First-principles data

1. gaseous SeF5, name: selenium pentafluoride: G0W0@ωB97X-D3(BJ)//ωB97X-D3(BJ) (remark: not checked against measurements) negative of the energy of occupied level 13 relative to vacuum, counted from the highest, degenerate levels grouped 38.1 eV, negative of the energy of occupied level 14 relative to vacuum, counted from the highest, degenerate levels grouped 38.5 eV, negative of the energy of occupied level 15 relative to vacuum, counted from the highest, degenerate levels grouped 40.5 eV
2. gaseous ICl2, name: iodine dichloride: G0W0@ωB97X-D3(BJ)//ωB97X-D3(BJ) (remark: not checked against measurements) negative of the energy of occupied level 13 relative to vacuum, counted from the highest, degenerate levels grouped 22.3 eV, negative of the energy of occupied level 14 relative to vacuum, counted from the highest, degenerate levels grouped 25.1 eV, negative of the energy of occupied level 15 relative to vacuum, counted from the highest, degenerate levels grouped 26.0 eV
3. gaseous Si(NEtMe)(OMe)2, name: (ethylmethylamido)dimethoxosilicon: G0W0@ωB97X-D3(BJ)//ωB97X-D3(BJ) (remark: not checked against measurements) negative of the energy of occupied level 13 relative to vacuum, counted from the highest, degenerate levels grouped 14.2 eV, negative of the energy of occupied level 14 relative to vacuum, counted from the highest, degenerate levels grouped 14.8 eV, negative of the energy of occupied level 15 relative to vacuum, counted from the highest, degenerate levels grouped 15.3 eV, negative of the energy of occupied level 16 relative to vacuum, counted from the highest, degenerate levels grouped 15.8 eV, negative of the energy of occupied level 17 relative to vacuum, counted from the highest, degenerate levels grouped 16.3 eV, negative of the energy of occupied level 18 relative to vacuum, counted from the highest, degenerate levels grouped 16.4 eV
4. gaseous WCp, name: (cyclopentadienyl)tungsten: G0W0@ωB97X-D3(BJ)//ωB97X-D3(BJ) (remark: not checked against measurements; a ground state's spin is unsure; a structure keeps a stray imaginary mode) negative of the energy of occupied level 13 relative to vacuum, counted from the highest, degenerate levels grouped 17.9 eV, negative of the energy of occupied level 14 relative to vacuum, counted from the highest, degenerate levels grouped 18.4 eV, negative of the energy of occupied level 15 relative to vacuum, counted from the highest, degenerate levels grouped 22.9 eV, negative of the energy of occupied level 16 relative to vacuum, counted from the highest, degenerate levels grouped 27.3 eV
5. gaseous ZrCl4(NMe3), name: tetrachloro(trimethylamine)zirconium: G0W0@ωB97X-D3(BJ)//ωB97X-D3(BJ) (remark: not checked against measurements) negative of the energy of occupied level 13 relative to vacuum, counted from the highest, degenerate levels grouped 21.0 eV, negative of the energy of occupied level 14 relative to vacuum, counted from the highest, degenerate levels grouped 23.9 eV, negative of the energy of occupied level 15 relative to vacuum, counted from the highest, degenerate levels grouped 24.0 eV, negative of the energy of occupied level 16 relative to vacuum, counted from the highest, degenerate levels grouped 24.4 eV, negative of the energy of occupied level 17 relative to vacuum, counted from the highest, degenerate levels grouped 29.9 eV, negative of the energy of occupied level 18 relative to vacuum, counted from the highest, degenerate levels grouped 38.4 eV
6. gaseous PtCl2(PMe3), name: dichloro(trimethylphosphine)platinum: G0W0@ωB97X-D3(BJ)//ωB97X-D3(BJ) (remark: not checked against measurements) negative of the energy of occupied level 13 relative to vacuum, counted from the highest, degenerate levels grouped 13.4 eV, negative of the energy of occupied level 14 relative to vacuum, counted from the highest, degenerate levels grouped 14.7 eV, negative of the energy of occupied level 15 relative to vacuum, counted from the highest, degenerate levels grouped 15.3 eV, negative of the energy of occupied level 16 relative to vacuum, counted from the highest, degenerate levels grouped 16.0 eV, negative of the energy of occupied level 17 relative to vacuum, counted from the highest, degenerate levels grouped 16.5 eV, negative of the energy of occupied level 18 relative to vacuum, counted from the highest, degenerate levels grouped 19.3 eV
7. gaseous TeI3, name: tellurium triiodide: G0W0@ωB97X-D3(BJ)//ωB97X-D3(BJ) (remark: not checked against measurements) negative of the energy of occupied level 13 relative to vacuum, counted from the highest, degenerate levels grouped 18.7 eV, negative of the energy of occupied level 14 relative to vacuum, counted from the highest, degenerate levels grouped 19.1 eV, negative of the energy of occupied level 15 relative to vacuum, counted from the highest, degenerate levels grouped 21.0 eV, negative of the energy of occupied level 16 relative to vacuum, counted from the highest, degenerate levels grouped 21.3 eV, negative of the energy of occupied level 17 relative to vacuum, counted from the highest, degenerate levels grouped 23.0 eV
8. gaseous IrI2, name: iridium diiodide: G0W0@ωB97X-D3(BJ)//ωB97X-D3(BJ) (remark: not checked against measurements) negative of the energy of occupied level 13 relative to vacuum, counted from the highest, degenerate levels grouped 13.8 eV, negative of the energy of occupied level 14 relative to vacuum, counted from the highest, degenerate levels grouped 20.9 eV, negative of the energy of occupied level 15 relative to vacuum, counted from the highest, degenerate levels grouped 21.4 eV, negative of the energy of occupied level 16 relative to vacuum, counted from the highest, degenerate levels grouped 21.8 eV
9. gaseous NiOCl, name: chlorooxonickel: G0W0@ωB97X-D3(BJ)//ωB97X-D3(BJ) (remark: not checked against measurements) negative of the energy of occupied level 13 relative to vacuum, counted from the highest, degenerate levels grouped 15.9 eV, negative of the energy of occupied level 14 relative to vacuum, counted from the highest, degenerate levels grouped 16.1 eV, negative of the energy of occupied level 15 relative to vacuum, counted from the highest, degenerate levels grouped 16.6 eV, negative of the energy of occupied level 16 relative to vacuum, counted from the highest, degenerate levels grouped 24.5 eV, negative of the energy of occupied level 17 relative to vacuum, counted from the highest, degenerate levels grouped 28.4 eV, negative of the energy of occupied level 18 relative to vacuum, counted from the highest, degenerate levels grouped 31.1 eV
10. gaseous Ag(dmae), name: (2-dimethylaminoethoxo)silver: G0W0@ωB97X-D3(BJ)//ωB97X-D3(BJ) (remark: not checked against measurements) negative of the energy of occupied level 13 relative to vacuum, counted from the highest, degenerate levels grouped 16.6 eV, negative of the energy of occupied level 14 relative to vacuum, counted from the highest, degenerate levels grouped 18.7 eV, negative of the energy of occupied level 15 relative to vacuum, counted from the highest, degenerate levels grouped 20.7 eV, negative of the energy of occupied level 16 relative to vacuum, counted from the highest, degenerate levels grouped 23.3 eV, negative of the energy of occupied level 17 relative to vacuum, counted from the highest, degenerate levels grouped 27.7 eV, negative of the energy of occupied level 18 relative to vacuum, counted from the highest, degenerate levels grouped 29.0 eV
11. gaseous SbClBr, name: bromochloroantimony: G0W0@ωB97X-D3(BJ)//ωB97X-D3(BJ) (remark: not checked against measurements) negative of the energy of occupied level 13 relative to vacuum, counted from the highest, degenerate levels grouped 25.2 eV